Computed values

| compound | symmetry | functional | result |
|---|---|---|---|
| TaSbO5 | C2/c, no. 15 | r2SCAN | density-of-states mass of conduction electrons 1.1 mₑ; 300 K effective density of conduction-band states N_C 3e+19 cm^-3; gap to the next-higher conduction band 0.61 eV; effective hole mass 1.9 mₑ; hole density-of-states effective mass 2.0 mₑ; VB effective density of states at room temperature 7.3e+19 cm^-3 |
| Cu2BaSiSe3S | P1, no. 1 | r2SCAN+rVV10 | density-of-states mass of conduction electrons 0.44 mₑ; 300 K effective density of conduction-band states N_C 7.4e+18 cm^-3; gap to the next-higher conduction band 1.12 eV; effective hole mass 0.95 mₑ; hole density-of-states effective mass 1.1 mₑ; VB effective density of states at room temperature 2.8e+19 cm^-3 |
| K2CsBS3 | Pmmn, no. 59 | r2SCAN+rVV10 | density-of-states mass of conduction electrons 0.51 mₑ; 300 K effective density of conduction-band states N_C 9.2e+18 cm^-3; gap to the next-higher conduction band 0.25 eV; effective hole mass 1.8 mₑ; hole density-of-states effective mass 1.8 mₑ; VB effective density of states at room temperature 6e+19 cm^-3 |
| NdTmS3 | P21/m | r2SCAN | density-of-states mass of conduction electrons 0.45 mₑ; 300 K effective density of conduction-band states N_C 7.5e+18 cm^-3; gap to the next-higher conduction band 0.21 eV; effective hole mass 0.79 mₑ; hole density-of-states effective mass 0.83 mₑ; VB effective density of states at room temperature 1.9e+19 cm^-3 |
| HfCoCuS4 | Imma, no. 74 | r2SCAN | density-of-states mass of conduction electrons 1.9 mₑ; 300 K effective density of conduction-band states N_C 6.5e+19 cm^-3; gap to the next-higher conduction band 0.00 eV; effective hole mass 0.95 mₑ; hole density-of-states effective mass 2.0 mₑ; VB effective density of states at room temperature 7e+19 cm^-3 |
| double perovskite CeNaCs2Cl6 | - | r2SCAN+U | density-of-states mass of conduction electrons 20 mₑ; 300 K effective density of conduction-band states N_C 2.3e+21 cm^-3; E(next same-spin CB) − E(lowest CB) 0.00 eV; energy separation to the opposite-spin conduction band minimum 0.85 eV; hole density-of-states effective mass 24 mₑ; VB effective density of states at room temperature 2.9e+21 cm^-3 |
| Cd2KIO6 | R3, no. 146 | r2SCAN | density-of-states mass of conduction electrons 0.34 mₑ; 300 K effective density of conduction-band states N_C 4.9e+18 cm^-3; gap to the next-higher conduction band 3.50 eV; effective hole mass 15 mₑ; hole density-of-states effective mass 25 mₑ; VB effective density of states at room temperature 3.1e+21 cm^-3 |
| Al2Ge2O7 | C2/c, no. 15 | r2SCAN | density-of-states mass of conduction electrons 0.41 mₑ; 300 K effective density of conduction-band states N_C 6.5e+18 cm^-3; gap to the next-higher conduction band 1.86 eV; effective hole mass 5.4 mₑ; hole density-of-states effective mass 6.8 mₑ; VB effective density of states at room temperature 4.5e+20 cm^-3 |
| PuRa2NaO6 | Fm-3m, no. 225 | r2SCAN | density-of-states mass of conduction electrons 26 mₑ; 300 K effective density of conduction-band states N_C 3.3e+21 cm^-3; E(next same-spin CB) − E(lowest CB) 0.00 eV; effective hole mass 7.3 mₑ; hole density-of-states effective mass 13 mₑ; VB effective density of states at room temperature 1.1e+21 cm^-3 |
| Cu2Mn3V(PO4)6 | P1 | r2SCAN+U | density-of-states mass of conduction electrons 6.4 mₑ; 300 K effective density of conduction-band states N_C 4e+20 cm^-3; E(next same-spin CB) − E(lowest CB) 0.50 eV; energy separation to the opposite-spin conduction band minimum 0.42 eV; hole density-of-states effective mass 13 mₑ; VB effective density of states at room temperature 1.2e+21 cm^-3 |
| Zn9Mn3P8O32 | P-1, no. 2 | r2SCAN+U | density-of-states mass of conduction electrons 0.34 mₑ; 300 K effective density of conduction-band states N_C 4.9e+18 cm^-3; E(next same-spin CB) − E(lowest CB) 1.15 eV; energy separation to the opposite-spin conduction band minimum 0.04 eV; effective hole mass 33 mₑ; hole density-of-states effective mass 11 mₑ |
| Pb3I4Br2 | R-3m, no. 166 | r2SCAN+rVV10 | density-of-states mass of conduction electrons 0.65 mₑ; 300 K effective density of conduction-band states N_C 1.3e+19 cm^-3; gap to the next-higher conduction band 0.10 eV; effective hole mass 3.9 mₑ; hole density-of-states effective mass 8.1 mₑ; VB effective density of states at room temperature 5.8e+20 cm^-3 |
| Y2Pb2O7 | Fd-3m, no. 227 | r2SCAN | density-of-states mass of conduction electrons 0.34 mₑ; 300 K effective density of conduction-band states N_C 5e+18 cm^-3; gap to the next-higher conduction band 2.10 eV; effective hole mass 2.2 mₑ; hole density-of-states effective mass 5.5 mₑ; VB effective density of states at room temperature 3.2e+20 cm^-3 |
| Ag5Br2F5 | P-1, no. 2 | r2SCAN | density-of-states mass of conduction electrons 5.6 mₑ; 300 K effective density of conduction-band states N_C 3.4e+20 cm^-3; E(next same-spin CB) − E(lowest CB) 0.07 eV; effective hole mass 3.4 mₑ; hole density-of-states effective mass 8.0 mₑ; VB effective density of states at room temperature 5.7e+20 cm^-3 |
| RuRa3NaO6 | R-3c, no. 167 | r2SCAN | density-of-states mass of conduction electrons 20 mₑ; 300 K effective density of conduction-band states N_C 2.3e+21 cm^-3; E(next same-spin CB) − E(lowest CB) 0.00 eV; effective hole mass 13 mₑ; hole density-of-states effective mass 15 mₑ; VB effective density of states at room temperature 1.5e+21 cm^-3 |
| NpAlNaO5 | C2/c, no. 15 | r2SCAN | density-of-states mass of conduction electrons 6.5 mₑ; 300 K effective density of conduction-band states N_C 4.2e+20 cm^-3; E(next same-spin CB) − E(lowest CB) 0.00 eV; hole density-of-states effective mass 47 mₑ; VB effective density of states at room temperature 8e+21 cm^-3; separation of the two highest valence bands in the VBM spin channel 0.00 eV |
| HgAg2SrBr6 | R3, no. 146 | r2SCAN+rVV10 | density-of-states mass of conduction electrons 0.37 mₑ; 300 K effective density of conduction-band states N_C 5.6e+18 cm^-3; gap to the next-higher conduction band 1.97 eV; effective hole mass 1.5 mₑ; hole density-of-states effective mass 4.9 mₑ; VB effective density of states at room temperature 2.7e+20 cm^-3 |
| BiGaCo2Nb2 | I-42d, no. 122 | r2SCAN | density-of-states mass of conduction electrons 2.2 mₑ; 300 K effective density of conduction-band states N_C 8.2e+19 cm^-3; gap to the next-higher conduction band 0.00 eV; effective hole mass 1.3 mₑ; hole density-of-states effective mass 2.5 mₑ; VB effective density of states at room temperature 9.9e+19 cm^-3 |
| AmTe2O5Br | I4/mmm | r2SCAN+rVV10 | density-of-states mass of conduction electrons 8.1 mₑ; 300 K effective density of conduction-band states N_C 5.8e+20 cm^-3; E(next same-spin CB) − E(lowest CB) 1.63 eV; effective hole mass 2.9 mₑ; hole density-of-states effective mass 7.1 mₑ; VB effective density of states at room temperature 4.7e+20 cm^-3 |
| SnGe2Se2S | Cmc21 | r2SCAN+rVV10 | density-of-states mass of conduction electrons 1.9 mₑ; 300 K effective density of conduction-band states N_C 6.8e+19 cm^-3; gap to the next-higher conduction band 0.70 eV; effective hole mass 0.78 mₑ; hole density-of-states effective mass 0.81 mₑ; VB effective density of states at room temperature 1.8e+19 cm^-3 |
| Ta2OTe4Br10 | P-1 | r2SCAN+rVV10 | density-of-states mass of conduction electrons 1.6 mₑ; 300 K effective density of conduction-band states N_C 5e+19 cm^-3; gap to the next-higher conduction band 0.86 eV; effective hole mass 2.1 mₑ; hole density-of-states effective mass 3.1 mₑ; VB effective density of states at room temperature 1.3e+20 cm^-3 |
| MoW2Se4S2 | P3m1, no. 156 | r2SCAN+rVV10 | density-of-states mass of conduction electrons 1.4 mₑ; 300 K effective density of conduction-band states N_C 4.3e+19 cm^-3; gap to the next-higher conduction band 1.28 eV; effective hole mass 1.2 mₑ; hole density-of-states effective mass 1.2 mₑ; VB effective density of states at room temperature 3.2e+19 cm^-3 |
| TiMn7Ca4Sr4O24 | Cm, no. 8 | r2SCAN+U | density-of-states mass of conduction electrons 1.7 mₑ; 300 K effective density of conduction-band states N_C 5.7e+19 cm^-3; E(next same-spin CB) − E(lowest CB) 0.00 eV; energy separation to the opposite-spin conduction band minimum 0.00 eV; effective hole mass 1.7 mₑ; hole density-of-states effective mass 2.4 mₑ |
| Sr4NpN5 | I4 | r2SCAN | density-of-states mass of conduction electrons 15 mₑ; 300 K effective density of conduction-band states N_C 1.5e+21 cm^-3; gap to the next-higher conduction band 0.40 eV; effective hole mass 2.0 mₑ; hole density-of-states effective mass 4.2 mₑ; VB effective density of states at room temperature 2.1e+20 cm^-3 |
| MnCrP2O8 | P21/m, no. 11 | r2SCAN+U | density-of-states mass of conduction electrons 6.3 mₑ; 300 K effective density of conduction-band states N_C 3.9e+20 cm^-3; E(next same-spin CB) − E(lowest CB) 1.60 eV; effective hole mass 7.7 mₑ; hole density-of-states effective mass 8.3 mₑ; VB effective density of states at room temperature 6e+20 cm^-3 |
| CuKCl4 | P21/c, no. 14 | r2SCAN+rVV10 | density-of-states mass of conduction electrons 8.9 mₑ; 300 K effective density of conduction-band states N_C 6.6e+20 cm^-3; gap to the next-higher conduction band 0.00 eV; effective hole mass 8.4 mₑ; hole density-of-states effective mass 16 mₑ; VB effective density of states at room temperature 1.6e+21 cm^-3 |
| BiNaTe2 | R-3m, no. 166 | r2SCAN+rVV10 | density-of-states mass of conduction electrons 0.25 mₑ; 300 K effective density of conduction-band states N_C 3.1e+18 cm^-3; gap to the next-higher conduction band 0.61 eV; effective hole mass 0.70 mₑ; hole density-of-states effective mass 4.2 mₑ; VB effective density of states at room temperature 2.1e+20 cm^-3 |
| ThP2N4 | C2, no. 5 | r2SCAN | density-of-states mass of conduction electrons 2.9 mₑ; 300 K effective density of conduction-band states N_C 1.2e+20 cm^-3; gap to the next-higher conduction band 0.20 eV; effective hole mass 1.4 mₑ; hole density-of-states effective mass 2.0 mₑ; VB effective density of states at room temperature 7.2e+19 cm^-3 |
| C7H8ClN3O4 | Cc, no. 9 | r2SCAN+rVV10 | density-of-states mass of conduction electrons 5.7 mₑ; 300 K effective density of conduction-band states N_C 3.5e+20 cm^-3; gap to the next-higher conduction band 0.00 eV; effective hole mass 4.6 mₑ; hole density-of-states effective mass 11 mₑ; VB effective density of states at room temperature 9e+20 cm^-3 |
| K6O5PCl | F-43m, no. 216 | r2SCAN | density-of-states mass of conduction electrons 0.53 mₑ; 300 K effective density of conduction-band states N_C 9.7e+18 cm^-3; gap to the next-higher conduction band 1.84 eV; valence-band separation E_v1 − E_v2 0.00 eV |
| SnMg2GeN4 | Pmn21, no. 31 | r2SCAN | density-of-states mass of conduction electrons 0.20 mₑ; 300 K effective density of conduction-band states N_C 2.3e+18 cm^-3; gap to the next-higher conduction band 1.88 eV; effective hole mass 1.8 mₑ; hole density-of-states effective mass 4.1 mₑ; VB effective density of states at room temperature 2.1e+20 cm^-3 |
| C7H6ClNO5 | P21, no. 4 | r2SCAN+rVV10 | density-of-states mass of conduction electrons 6.1 mₑ; 300 K effective density of conduction-band states N_C 3.8e+20 cm^-3; gap to the next-higher conduction band 0.00 eV; effective hole mass 35 mₑ; hole density-of-states effective mass 23 mₑ; VB effective density of states at room temperature 2.9e+21 cm^-3 |